## SrAu3Al2 (Pnma, orthorhombic), r2SCAN structure, axes b < c < a
r2SCAN+SOC + Boltzmann transport with a constant mean free path results
remark: the same calculation in r2SCAN missed its lab check; a component's sign depends on the scattering that is assumed
ordinary Hall coefficient for B ∥ a and ωcτ ≪ 1 at 295 K (RH < 0 for electrons): -3.65 ×10⁻¹⁰ m³/C
ordinary Hall coefficient R0 at 295 K in a weak field parallel to b (negative for electron-like carriers): -4.58 ×10⁻¹⁰ m³/C
ordinary weak-field Hall coefficient at 295 K with the field along the c axis (negative for electron-like carriers): -10.1 ×10⁻¹⁰ m³/C
orientationally averaged weak-field ordinary Hall coefficient at 295 K: -6.11 ×10⁻¹⁰ m³/C

## gaseous SiF3(OSiMe3)⁻, doublet, anion of: trifluoro(trimethylsiloxy)silane
ωB97X-D3(BJ) results
remark: the ion is at best metastable
Hirshfeld atomic charge of central Si: 0.24 e
lowest F Hirshfeld atomic charge: -0.31 e
max. Hirshfeld charge on one F atom: -0.27 e
Hirshfeld charge on the trimethylsiloxo ligand: -0.38 e
Hirshfeld spin population on the central Si atom: 0.70
least positive Hirshfeld spin population of any fluorine atom: 0.03

## gas-phase reaction N2 → 2 N
r2SCAN+rVV10//PBE0-D3(BJ) results
remark: not checked against measurements
reaction enthalpy at 298 K: 914.0 kJ mol⁻¹

## gas-phase DEA reaction ZrCl3(NC4H8) + e⁻ → ZrCl2(NC4H8) + Cl⁻, ligand: pyrrolidino
ωB97M-V//ωB97X-D3(BJ) results
remark: not checked against measurements
thermochemical reaction threshold ΔE(0 K): 1.43 eV

## TiN(001)/amorphous ZrO2/TiN(001) with an excess of 5.2 O atoms nm⁻², Ti atom (bonded to 2 O at 1.92 to 2.00 Å and 4 N at 2.10 to 2.29 Å; 0.6 Å outside the electrode's outer plane) in a stack
PBEsol ΔSCF on r2SCAN geometries results
remark: atoms' shifts narrowly missed their lab check; one small model of the interface
Fermi-level-referenced Ti 2p3/2 binding energy (calibrated with one measured line): 456.60 eV
Ti 2p CLS vs. mean BE inside the electrode: 1.07 eV
initial-state contribution to the Ti 2p core-level shift relative to the mean line inside the electrode: 1.03 eV
final-state term of ΔEB(Ti 2p) relative to the mean EB in the electrode interior: 0.04 eV

## uncovered (110) face of molybdenum, surface Mo atom (bonded to 10 Mo, and to 2 C of the adsorbate; level with the adsorbate-free surface's top heavy atom) beside intact adsorbed hexafluorobutadiene, coverage 0.89 per nm²
RPBE ΔSCF on r2SCAN+rVV10 geometries results
remark: its lab check passed, but had no case like this; at best metastable, as a reacted form is lower
Mo 3d5/2 XPS peak position on a Fermi-referenced binding-energy scale calibrated with one measured line: 227.57 eV
Mo 3d5/2 relative binding energy (substrate line set to zero): -0.33 eV

## beta-Si3N4 (P63/m, hexagonal), Ti incorporated on the Si sublattice, neutral, 1e20 defects/cm³, averaged over directions
HSE06 (partly with r2SCAN force constants) + T-matrix and Boltzmann transport results
remark: the same calculation in r2SCAN missed its lab check; this method makes the pure crystal's conductivity far too high
lattice thermal conductivity κL at 300 K for a boundary mean free path of 20 nm: 19.2 W/(m·K)
lattice thermal conductivity κL at 300 K for a boundary mean free path of 100 nm: 38.6 W/(m·K)
lattice thermal conductivity κL at 300 K for a boundary mean free path of 1000 nm: 69.8 W/(m·K)

## α-cristobalite SiO2(101) at a single-silanol coverage of 4.9 groups/nm², etch step (*O)2SiF2 + MeOH(g) → (*O)SiF2(OCH3) + *OH (MeOH breaking the Si-O back bond; once the site has reacted with 1 HF), 1.63 nm² cell
HSE06-D3(BJ)//r2SCAN+rVV10 with a ωB97M-V cluster correction results
remark: r2SCAN+rVV10 missed its lab check on barriers; a higher saddle may lie on the way
forward barrier from the adsorbed state: 1.35 eV
transition-state energy minus the sum of the isolated reactant energies: 0.56 eV
ΔE‡_rev: 0.65 eV

## amorphous InGaZnO4 (cooled at 3 K/ps), O atom (bonded to 1 In and 1 Ga; 3.94 Å from the defect) at interstitial H (charge -1; as a hydroxyl; nearest metals Zn at 2.5 Å, Ga at 2.7 Å, Ga at 2.8 Å, Zn at 2.8 Å and In at 2.9 Å)
DFT-r2SCAN results
remark: such values missed their lab check; a learned potential made the glass; metals trap two of the electrons, and in HSE06 such forms are almost never as stable as charge +1; the sign means little, as η is near 1
¹⁷O QCC (C_Q): 5.10 MHz
electric-field-gradient (EFG) asymmetry η: 0.96

## diamond cubic Si (Fd-3m, cubic), Cr interstitial, in its lowest form at each charge
DFT-HSE06 results
relaxation volume ΔV_rel of the +1 charge state, Fermi energy at the valence band edge: 8.9 Å^3
charge-state +1 relaxation volume, Fermi level pinned to the conduction band edge: 6.0 Å^3
slope of defect formation energy vs. (001) biaxial tensile strain, charge state +1, Fermi level at VBM: -68 meV/%
rate of change of formation energy with axial tensile strain, stress applied along [110] only, charge +1, electron chemical potential at the valence band maximum: -32 meV/%

## dissociation of adsorbed Al(CH3CH(CH2)CH3)2I into adsorbed Al(CH3CH(CH2)CH3)I and CH3CH(CH2)CH3 on Al/Sc-terminated Al3Sc(111)
optB88-vdW//rev-vdW-DF2 results
remark: the same calculation in rev-vdW-DF2 missed its lab check; an adsorbate has partly split
ETS − EIS, with the adsorbed reactant as initial state: 0.70 eV

## 4H-SiC (P63mc, hexagonal), Y incorporated on the Si sublattice, 4H polytype, quasi-cubic (k) Si site, charge -1, no free-carrier scattering, 1e20 defects/cm³
HSE06 (partly with r2SCAN force constants) + T-matrix and Boltzmann transport results
remark: the same calculation in r2SCAN missed its lab check on dopants that give free carriers; the defect's scattering is probably a little low; from a small supercell, whose images affect the defect strongly
⟨τph-def⁻¹⟩ at 2 THz (IFC perturbation only): 0.54 ns⁻¹
⟨τph-def⁻¹⟩ at 3 THz (IFC perturbation only): 3.6 ns⁻¹
⟨τph-def⁻¹⟩ at 4 THz (IFC perturbation only): 21 ns⁻¹
⟨τph-def⁻¹⟩ at 6 THz (IFC perturbation only): 350 ns⁻¹
⟨τph-def⁻¹⟩ at 8 THz (IFC perturbation only): 120 ns⁻¹
⟨τph-def⁻¹⟩ at 12 THz (IFC perturbation only): 54 ns⁻¹

## gas-phase dissociative ionization e⁻ + Zr(NH2)(NMe2) → Zr(NMe2) + NH2⁺ + 2 e⁻
r2SCAN-D4//ωB97X-D3(BJ) results
remark: not checked against measurements; a ground state's spin is unsure
thermochemical reaction threshold ΔE(0 K): 15.39 eV

## C (Fd-3m, cubic), diffusion of interstitial Si, path: the lowest for long-range travel, charge 0
DFT-HSE06 results
remark: a change of spin could lower the barrier
activation energy for migration: 6.87 eV

## unimolecular decomposition of the free WO(OH)2 cation to O + W(OH)2⁺
ωB97M-V//ωB97X-D3(BJ) results
remark: not checked against measurements
dissociation energy at 0 K: 6.63 eV

## zirconium–bismuth neutral-atom pair in isolation, lowest electronic state found, relative to the separate atoms
scalar-relativistic CCSD(T) results
remark: not checked against measurements; lacks spin-orbit coupling, which matters here
E_int at R = 2 Å: 3.950 eV
E_int at R = 2.4 Å: -1.891 eV